{"compound": "RbMnOsO6", "space_group": "P312, #149", "method": "r2SCAN meta-GGA", "shortest Mn–O bond length [angstrom]": 1.88, "shortest Os–O bond length [angstrom]": 1.88, "shortest Rb–O bond length [angstrom]": 2.89}